TlCoCrF$_6$ (space group Cm, monoclinic) by r2SCAN+U => magnetic moment per atom 0.00 μ_B/atom
ErCu3Fe4O12 (space group Im-3) by r2SCAN+U => C11 345 GPa, C12 147 GPa, C44 104 GPa
Sr$_2$InSn (space group P2$_1$/m, monoclinic) by DFT-r2SCAN => DOS at E$_F$ 0.45 per eV per atom
Al2AsP (space group P-4m2) by DFT-r2SCAN => in-plane (ab) electron effective mass 0.38 m0, electron effective mass m$_e$* along the c direction 0.24 m0
Ti6CO2 (space group Pnnm) by DFT-r2SCAN => imaginary part of the interband dielectric function at 3 eV 14, imaginary part of the interband dielectric function at 5 eV 7.1
Sc$_4$SnTe$_3$ (space group I4/mmm, tetragonal) by r2SCAN+rVV10 => mean interband ε″ (800–2500 nm) 8.5
Au$_{14}$SnAs (space group Amm2, orthorhombic) by DFT-r2SCAN => volume per atom 18.0 Å3/atom
Sr2IrSn8 (space group P4/mmm) by DFT-r2SCAN => C11 98.7 GPa, C12 41.6 GPa, C13 37.4 GPa, C33 91.7 GPa, C44 30.4 GPa, C66 38.9 GPa
TiCoRhZn (space group F$\bar{4}$3m, cubic) by DFT-r2SCAN => G 79.2 GPa, tensile modulus 208 GPa, Poisson ratio 0.31, theoretical density 8.79 g/cm^3, B 182 GPa, universal anisotropy factor A$_U$ 0.67
Zn$_2$Co$_3$O$_8$ (space group P6$_3$mc, hexagonal) by r2SCAN+U shifted to the HSE06 gap => n$_o$(589 nm) 3.49, refractive index along the c axis at 589 nm 2.91
ZrV$_6$P$_4$ (space group P$\bar{6}$m2, hexagonal) by DFT-r2SCAN => L* 79, CIELAB a* (+ red, − green) 1, b* coordinate in CIELAB colour space 2, CIE 1976 a,b chroma 2
MgTiIn (space group Pmmn, orthorhombic) by DFT-r2SCAN => shortest Ti–Ti distance 2.87 Å, minimum titanium–indium bond distance d$_{min}$ 2.97 Å, minimum magnesium–indium bond distance d$_{min}$ 3.01 Å